{"formula": "TiSnS₄", "sg": "P-3m1", "case": "point defect Al(Ti), 12.5% Al doping", "xc": "mBEEF", "remark": "doubtful", "net spin moment of the cell [μB]": 0.970}
{"formula": "MgCdSSe", "sg": "Cm", "case": "(010) surface, 8.3 Å film", "xc": "DFT (PBEsol)", "surface energy [J/m²]": 0.42}
{"formula": "Cd3HgS2Se2", "sg": "R3m", "xc": "PET-MAD-S 1.6+D3(BJ) (machine-learned potential)", "volume [Å³ per atom]": 26.8}
{"formula": "ordered HfTaTe₀.₅S₁.₅Se₂", "sg": "Cm", "xc": "r2SCAN+D3(BJ)", "density [g/cm³]": 7.485, "mean distance to the nearest neighbour [Å]": 2.551, "lattice constant a [Å]": 12.45, "lattice constant b [Å]": 7.146, "lattice constant c [Å]": 8.782, "β of the conventional cell [°]": 134.4}
{"formula": "MgHgI2", "sg": "R-3m", "case": "(11-20) surface, 10.2 Å film", "xc": "AM05", "electron affinity [eV]": 2.48}
{"formula": "Hf₅Sn₃B₄N₄", "sg": "Cm", "xc": "DFT (r2SCAN)", "density of states within about 0.4 eV of the Fermi level [states/eV per atom]": 0.235}
{"formula": "ordered Sn₀.₆Si₀.₁Ge₀.₃", "sg": "Imm2", "xc": "DFT (r2SCAN)", "bulk modulus [GPa]": 52}
{"formula": "Zr₃SnN", "sg": "Cmcm", "case": "point defect O(N), 1 in every 6 substituted", "xc": "N12", "substitution energy [eV]": -1.54}